First-principles data

PBE+D3(BJ) run on orthorhombic SnGeO₄ (Cmmm), (100) slab, 12.9 Å slab (remark: doubtful: it includes the strain energy of another functional's geometry) finished: surface energy = 1.28 J/m²
SCAN run on chalcopyrite LiInSe₂ finished: theoretical widest gap near the Fermi level = 2.098 eV, theoretical gap between filled and empty levels = 2.098 eV; vs lab value: LiInSe2 (orthorhombic, Pna21): band gap = 2.86 eV (direct)
DFT (PBEsol) run on fcc Rh, substitutional iron (Fe_{Rh}), doped with 6.25% iron finished: density of states within about 0.4 eV of the Fermi level = 1.294 states/eV per atom, spin polarisation near the Fermi level = 2.54 %, net spin moment of the cell = 2.25 μB, largest spin moment on one atom = 2.776 μB
DFT (PBE) run on ScSbSeTe₂, two-dimensional crystal finished: lattice constant a = 4.131 Å, mean distance to the nearest neighbour = 2.903 Å, height between the outermost atoms = 6.886 Å, mean distance from Sb to its 6 nearest neighbours = 3.014 Å
DFT (PBE) run on tetragonal zircon BiVO4 (I41/amd) finished: lattice constant a = 7.398 Å, lattice constant c = 6.473 Å; vs lab value: a = 7.303, c = 6.458 Å (dreyerite, zircon type)
DFT (PBE) run on rhombohedral In₂Ga₂AsP₃ (R3m), neutral arsenic vacancy (V_{As}), 32-atom cell, μi = μi(pure element) finished: formation energy = 1.81 eV
RPBE run on orthorhombic AsN (Cmc2₁), two-dimensional crystal, 2L finished: electron affinity = 3.24 eV
DFT (PBEsol) run on ScCuSi (P-62m), (10-10) surface, 21.9 Å film finished: theoretical band gap = 0.00 eV
DFT (PBE) run on monoclinic YSc₅N₆ (C2/m), (100) slab, 14.6 Å slab finished: mean distance to the nearest neighbour = 2.174 Å, distance between the film's outermost nuclei = 12.80 Å, shortest distance between two atoms = 2.100 Å
DFT (PBE) run on cubic Ti (Fm-3m) finished: bulk modulus = 107 GPa; vs lab value: Ti (phase not stated): bulk modulus = 109.5 GPa (80 K)
DFT-LDA run on rock-salt AgCl (Fm-3m), Pb substituting for Ag, 1 in 16 finished: lattice constant a = 5.413 Å, mean distance from the doped site to its 6 nearest neighbours = 2.822 Å, change in volume per atom = 3.361 %
DFT (PBEsol) run on hexagonal HfMoP (P-62m), (10-10) slab, 5.9 Å slab finished: work function = 4.08 eV